DFT results

Q: What does PBEsol give for substitutional W on the Hf site in full-Heusler HfNi2Sn (1 out of 8)?
A: The average DOS within approximately ±0.4 eV of the Fermi level is 0.487 states/eV per atom.

Q: What does WC give for Sn substituting for Si (next to 3 Pd, 1 Si and 5 Ti) in Ti2PdSi2 [C2/m] (1 in 12)?
A: The average DOS within approximately ±0.4 eV of the Fermi level is 0.640 states/eV per atom.

Task: estimate the PBEsol result for substitutional Lu on the In site in tetragonal InBi [P4/nmm] (dopant: Lu, 12.5%).
Answer: average DOS within approximately ±0.4 eV of the Fermi level 0.414 states/eV per atom

Q: What does optPBE-vdW give for substitutional Cr on the Fe site in tetragonal FeNi6Ag [P4/mmm] (1 out of 4) (remark: doubtful: the run may have ended in a false, metastable or unconverged electronic or spin state)?
A: The average DOS within approximately ±0.4 eV of the Fermi level is 1.145 states/eV per atom, the spin polarisation near the Fermi level is -31.47 % and the total spin moment m_s of the cell is 19.93 Bohr magnetons.

Q: What does r²SCAN+rVV10 give for monoclinic TiMoNi4Si9 [Cm]?
A: The average DOS within approximately ±0.4 eV of the Fermi level is 0.363 states/eV per atom.

Q: What does r²SCAN+rVV10 give for substitutional Zn on the Ga site in rhombohedral YPt4GaAl2 [R-3m] (1 out of 4)?
A: The average DOS within approximately ±0.4 eV of the Fermi level is 0.250 states/eV per atom.

Q: What does OFR2 give for tetragonal Ti2Pt [I4/mmm]?
A: The average DOS within approximately ±0.4 eV of the Fermi level is 0.695 states/eV per atom.

Q: What does PBEsol give for substitutional C on the B site in CuAl2-type Fe2B (1 out of 8)?
A: The average DOS within approximately ±0.4 eV of the Fermi level is 0.881 states/eV per atom, the spin polarisation near the Fermi level is -6.77 %, the total spin moment m_s of the cell is 26.06 Bohr magnetons and the maximum spin magnetic moment on a single atom is 1.712 Bohr magnetons.

Task: estimate the OFR2 result for Pb substituting for Pt in Pt2Si3 [P63/mmc] (25% Pb).
Answer: average DOS within approximately ±0.4 eV of the Fermi level 0.301 states/eV per atom

Q: What does MS-B86bl give for substitutional In on the Ag site in monoclinic Ba3Au3Ag2 [P21/m] (1 out of 8)?
A: The average DOS within approximately ±0.4 eV of the Fermi level is 0.504 states/eV per atom.

Q: What does PBEsol give for substitutional Y on the Nb site (6-fold site) in tetragonal Nb3B2 [P4/mbm] (1 out of 18)?
A: The average DOS within approximately ±0.4 eV of the Fermi level is 0.380 states/eV per atom.

Task: estimate the r²SCAN+rVV10 result for a neutral Al-on-Nb antisite in Ta2NbAl9 [I4/mmm] (48-atom cell).
Answer: average DOS within approximately ±0.4 eV of the Fermi level 0.241 states/eV per atom

Task: estimate the r²SCAN+D4 result for a neutral Cu-on-Si antisite (site 3 of 3) in Ca2Cu4Si3P [P4mm] (40-atom cell).
Answer: average DOS within approximately ±0.4 eV of the Fermi level 0.262 states/eV per atom

Task: estimate the r2SCAN result for tetragonal LaPd5P [P4/mmm].
Answer: average DOS within approximately ±0.4 eV of the Fermi level 0.362 states/eV per atom

Q: What does PBEsol give for orthorhombic Hf3ZnP [Cmcm]?
A: The average DOS within approximately ±0.4 eV of the Fermi level is 0.659 states/eV per atom.

Q: What does HSEsol give for a neutral interstitial H atom in tetragonal Nb2Cr [I4/mmm] (27-atom simulation cell)?
A: The average DOS within approximately ±0.4 eV of the Fermi level is 0.728 states/eV per atom.